Computed values

| Crystal | Symmetry | Functional | Result | experiment |
|---|---|---|---|---|
| trigonal Bi$_2$Mn$_2$Te$_5$ | P$\bar{3}$m1 | r2SCAN | crystallographic density D$_x$ 6.88 g/cm^3; cohesive energy E$_c$ 2.86 eV atom⁻¹ | - |
| cubic CaRuGe | P2$_1$3 | the learned potential PET-MAD, at its own relaxed structure and not DFT's | average atomic volume calculated with a machine-learning force field (MLFF) 22.08 Å^3/atom; energy of formation ΔE$_f$ from a machine-learned interatomic potential -0.338 eV atom⁻¹; MLIP-predicted energy above the convex hull of competing phases 213 meV per atom | - |
| Lu2SnBr8 | P2 | optB86b-vdW | magnetic moment per atom 0.0 μB/atom | - |
| cubic Ce$_3$InP | Pm$\bar{3}$m | PBE | V/N 31 Å^3/atom | - |
| orthorhombic LiCu$_3$O$_2$ | Ibam | PBE | magnetic moment per atom 0.0 μB/atom | - |
| Ca5Ag3 | I4/mcm | PBE | crystallographic density D$_x$ 3.63 g/cm^3; energy relative to competing phases -6 meV per atom; cohesive energy E$_c$ 2.43 eV atom⁻¹; density of states at the Fermi level 0.68 per eV per atom | - |
| monoclinic LiPd$_2$GaO$_6$ | C2/c | r2SCAN | calculated E$_{gap}$ 2.0 eV | - |
| tetragonal Co$_7$Mn$_2$Se$_8$ | I$\bar{4}$m2 | r2SCAN | crystallographic density D$_x$ 5.47 g/cm^3; cohesive energy E$_c$ 3.81 eV atom⁻¹ | - |
| ScAsO4 | P21/c | PBE | shear modulus of elasticity 106.1 GPa; tensile modulus 265 GPa | - |
| monoclinic Li$_2$SnGe$_2$O$_7$ | C2/c | r2SCAN | crystallographic density D$_x$ 4.83 g/cm^3; energy relative to competing phases 58 meV per atom; cohesive energy E$_c$ 4.77 eV atom⁻¹ | - |
| TiRh7 | Fm-3m | PBE | enthalpy of formation -0.3 eV atom⁻¹ | - |
| Mg2SiO4 | Fd-3m | HSE06 | calculated E$_{gap}$ 7.0 eV | Mg2SiO4 (forsterite, Pnma): band gap 8.7 eV (300 K, normal-incidence specular reflectance) |